Simulation summary

monoclinic Hf₄Co₂Zn₅ (P2/m) | DFT (r2SCAN) | mean Bader basin volume (Hf): 15.1 Å³ | mean Bader basin volume (Co): 15.7 Å³ | mean Bader basin volume (Zn): 18.1 Å³
V5Cr4Ru (P4/mmm) | DFT (r2SCAN) | mean Bader basin volume (V): 11.0 Å³ | mean Bader basin volume (Cr): 13.8 Å³ | mean Bader basin volume (Ru): 17.9 Å³
monoclinic Sc₂ZnSi (P2₁/m) | DFT (r2SCAN) | mean Bader basin volume (Sc): 12.3 Å³ | mean Bader basin volume (Zn): 23.8 Å³ | mean Bader basin volume (Si): 27.4 Å³
monoclinic La₃Cu₂Si₄ (C2/m) | DFT (r2SCAN) | mean Bader basin volume (La): 22.4 Å³ | mean Bader basin volume (Cu): 16.3 Å³ | mean Bader basin volume (Si): 22.0 Å³
monoclinic Ti₃V₅O₁₆ (Cm) | r²SCAN+U | mean Bader basin volume (Ti): 6.9 Å³ | mean Bader basin volume (V): 6.9 Å³ | mean Bader basin volume (O): 13.0 Å³
tetragonal RaCe₂Mn₂O₇ (I4/mmm) | r²SCAN+U | mean Bader basin volume (Ra): 23.5 Å³ | mean Bader basin volume (Ce): 17.4 Å³ | mean Bader basin volume (Mn): 7.9 Å³ | mean Bader basin volume (O): 12.7 Å³
trigonal Ba₃SnNb₂O₉ (P3̄m1) | DFT (r2SCAN) | mean Bader basin volume (Ba): 23.4 Å³ | mean Bader basin volume (Sn): 17.4 Å³ | mean Bader basin volume (Nb): 9.0 Å³ | mean Bader basin volume (O): 14.0 Å³
orthorhombic Rb₃TaS₄ (Pnma) | r²SCAN+rVV10 | mean Bader basin volume (Rb): 28.6 Å³ | mean Bader basin volume (Ta): 14.6 Å³ | mean Bader basin volume (S): 37.7 Å³
monoclinic Sr₂Pd₆GeBi (C2/m) | DFT (r2SCAN) | mean Bader basin volume (Sr): 20.0 Å³ | mean Bader basin volume (Pd): 22.9 Å³ | mean Bader basin volume (Ge): 17.1 Å³ | mean Bader basin volume (Bi): 28.9 Å³
hexagonal LaCuIn (P6̄2m) | DFT (r2SCAN) | mean Bader basin volume (La): 23.8 Å³ | mean Bader basin volume (Cu): 20.7 Å³ | mean Bader basin volume (In): 26.1 Å³
KAl5S8 (C2/m) | DFT (r2SCAN) | mean Bader basin volume (K): 20.9 Å³ | mean Bader basin volume (Al): 4.7 Å³ | mean Bader basin volume (S): 27.5 Å³
orthorhombic Mg₃Pt₃Al (Cmmm) | DFT (r2SCAN) | mean Bader basin volume (Mg): 6.3 Å³ | mean Bader basin volume (Pt): 30.6 Å³ | mean Bader basin volume (Al): 8.4 Å³
cubic BaSrZnIn (F4̄3m) | DFT (r2SCAN) | mean Bader basin volume (Ba): 30.5 Å³ | mean Bader basin volume (Sr): 23.1 Å³ | mean Bader basin volume (Zn): 36.4 Å³ | mean Bader basin volume (In): 47.2 Å³
B2 ScCo | DFT (r2SCAN) | mean Bader basin volume (Sc): 10.7 Å³ | mean Bader basin volume (Co): 20.2 Å³
orthorhombic La₅CoAg₂ (Pbam) | DFT (r2SCAN) | mean Bader basin volume (La): 28.7 Å³ | mean Bader basin volume (Co): 25.4 Å³ | mean Bader basin volume (Ag): 35.8 Å³
hexagonal Zr₅TiGa₃ (P6₃/mcm) | DFT (r2SCAN) | mean Bader basin volume (Zr): 17.6 Å³ | mean Bader basin volume (Ti): 15.8 Å³ | mean Bader basin volume (Ga): 24.0 Å³
CsTl2AcBr6 (R3) | r²SCAN+rVV10 | mean Bader basin volume (Cs): 39.5 Å³ | mean Bader basin volume (Tl): 33.8 Å³ | mean Bader basin volume (Ac): 26.3 Å³ | mean Bader basin volume (Br): 43.9 Å³
ScCrC2 (P63/mmc) | DFT (r2SCAN) | mean Bader basin volume (Sc): 9.5 Å³ | mean Bader basin volume (Cr): 9.3 Å³ | mean Bader basin volume (C): 11.4 Å³
monoclinic Sc₈FeGa₂ (C2/m) | DFT (r2SCAN) | mean Bader basin volume (Sc): 14.7 Å³ | mean Bader basin volume (Fe): 37.6 Å³ | mean Bader basin volume (Ga): 36.4 Å³
orthorhombic Y₃Mg₂Pd₂ (Cmmm) | DFT (r2SCAN) | mean Bader basin volume (Y): 20.6 Å³ | mean Bader basin volume (Mg): 26.0 Å³ | mean Bader basin volume (Pd): 28.7 Å³
orthorhombic MgCuAl₃ (Pnma) | DFT (r2SCAN) | mean Bader basin volume (Mg): 7.4 Å³ | mean Bader basin volume (Cu): 28.4 Å³ | mean Bader basin volume (Al): 16.0 Å³
triclinic Lu₆CoBr₁₀ (P1̄) | r²SCAN+rVV10 | mean Bader basin volume (Lu): 15.5 Å³ | mean Bader basin volume (Co): 28.1 Å³ | mean Bader basin volume (Br): 36.1 Å³
monoclinic MgPd₂Ga₂ (C2/c) | DFT (r2SCAN) | mean Bader basin volume (Mg): 6.0 Å³ | mean Bader basin volume (Pd): 21.7 Å³ | mean Bader basin volume (Ga): 15.3 Å³
trigonal Li₂SnN₂ (P3̄m1) | DFT (r2SCAN) | mean Bader basin volume (Li): 2.9 Å³ | mean Bader basin volume (Sn): 11.6 Å³ | mean Bader basin volume (N): 16.2 Å³